Computed values

titanium-doped 2H-WSe₂ (P63/mmc) at a doping level of 6.7×10²⁰ atoms/cm³ (4.17% W-site substitution), layered bulk crystal, periodic neutral dopants, pristine r2SCAN+rVV10 cell, no SOC | r²SCAN on r²SCAN+rVV10 geometries (remark: the same calculation in HSE06 missed its lab check) | Drude effective mass for an equal density of holes in the rigid bands of the undoped host: 0.869 m₀ | unscreened Drude plasma frequency of the pure host with equivalent rigid-band hole doping: 1.46 eV
GaP (space group F-43m) doped with Si to 1.5×10²¹ cm⁻³ (6.25% substitution of Ga), periodically repeated neutral dopants, lattice constants fixed at the undoped r2SCAN values, no SOC | HSE06 on r²SCAN geometries (remark: this method missed its lab check) | optical effective mass of the undoped host in the rigid-band approximation at the same electron concentration: 0.411 m₀ | rigid-band unscreened plasma energy of the pristine host at equal electron density: 2.28 eV
zinc-doped InAlP₂ (P-4m2) containing 6.8×10²⁰ cm⁻³ of substitutional Zn_In (6.25% of that sublattice), ordered alloy, periodic dopants in charge state q = 0, undoped lattice parameters from r2SCAN, w/o SOC | TASK on r²SCAN geometries (remark: the same calculation in HSE06 missed its lab check) | Drude effective mass for an equal density of holes in the rigid bands of the undoped host: 0.646 m₀ | unscreened Drude plasma frequency of the pure host with equivalent rigid-band hole doping: 1.21 eV
bulk AlP (F-43m) in which 1.56% of the phosphorus sites are occupied by selenium (impurity density 3.8×10²⁰ cm⁻³), periodically repeated neutral dopants, lattice constants fixed at the undoped r2SCAN values, no SOC | TASK on r²SCAN geometries (remark: the same calculation in HSE06 missed its lab check) | optical effective mass of the undoped host in the rigid-band approximation at the same electron concentration: 0.374 m₀ | rigid-band unscreened plasma energy of the pristine host at equal electron density: 1.18 eV
Fd-3m diamond containing 5.5×10²¹ cm⁻³ of substitutional Sb (3.12% of all C sites), periodically repeated neutral dopants, lattice constants fixed at the undoped r2SCAN values, no SOC | LAK on r²SCAN geometries (remark: the same calculation in HSE06 missed its lab check) | optical effective mass of the undoped host in the rigid-band approximation at the same electron concentration: 0.462 m₀ | rigid-band unscreened plasma energy of the pristine host at equal electron density: 4.07 eV
zirconium-doped α-Ga₂O₃ (R-3c), 6.25% Ga-site substitution, 2.6×10²¹ cm⁻³, periodically repeated neutral dopants, lattice constants fixed at the undoped r2SCAN values, no SOC | HSE06 on r²SCAN geometries (remark: this method missed its lab check) | optical effective mass of the undoped host in the rigid-band approximation at the same electron concentration: 0.513 m₀ | rigid-band unscreened plasma energy of the pristine host at equal electron density: 2.64 eV
bulk AlP (F-43m) in which 3.12% of the phosphorus sites are occupied by sulfur (impurity density 7.6×10²⁰ cm⁻³), periodically repeated neutral dopants, lattice constants fixed at the undoped r2SCAN values, no SOC | r²SCAN (remark: the same calculation in HSE06 missed its lab check) | optical effective mass of the undoped host in the rigid-band approximation at the same electron concentration: 0.422 m₀ | rigid-band unscreened plasma energy of the pristine host at equal electron density: 1.58 eV
zirconium-doped 2H-MoSe₂ (P63/mmc) at a doping level of 6.7×10²⁰ atoms/cm³ (4.17% Mo-site substitution), layered bulk crystal, periodic neutral dopants, pristine r2SCAN+rVV10 cell, no SOC | LAK on r²SCAN+rVV10 geometries (remark: the same calculation in HSE06 missed its lab check) | Drude effective mass for an equal density of holes in the rigid bands of the undoped host: 0.990 m₀ | unscreened Drude plasma frequency of the pure host with equivalent rigid-band hole doping: 1.37 eV
arsenic-doped Si₃Ge (P-4m2) containing 3.8×10²⁰ cm⁻³ of substitutional As_Si (1.04% of that sublattice), ordered alloy, periodic neutral dopants, site beside 2 Si and 2 Ge, undoped r2SCAN lattice, site symmetry mm2, no SOC | TASK on r²SCAN geometries (remark: the same calculation in HSE06 missed its lab check; another form is close in energy, and other methods may prefer it; the sampled k-points may miss some valleys) | electron optical effective mass (undoped host, same electron concentration, jellium background): 0.431 m₀ | unscreened plasma energy ħω_p of the undoped host at the same electron density in jellium: 1.10 eV
bismuth-doped Si₃Ge (P-4m2) containing 3.8×10²⁰ cm⁻³ of substitutional Bi_Ge (3.12% of that sublattice), ordered alloy, periodic dopants in charge state q = 0, undoped lattice parameters from r2SCAN, w/o SOC | HSE06 on r²SCAN geometries (remark: this method missed its lab check; the sampled k-points may miss some valleys) | electron optical effective mass (undoped host, same electron concentration, jellium background): 0.419 m₀ | unscreened plasma energy ħω_p of the undoped host at the same electron density in jellium: 1.11 eV
BP (space group F-43m) doped with Si to 1.3×10²¹ cm⁻³ (3.12% substitution of P), periodically repeated neutral dopants, lattice constants fixed at the undoped r2SCAN values, no SOC | TASK on r²SCAN geometries (remark: the same calculation in HSE06 missed its lab check) | Drude effective mass for an equal density of holes in the rigid bands of the undoped host: 0.374 m₀ | unscreened Drude plasma frequency of the pure host with equivalent rigid-band hole doping: 2.22 eV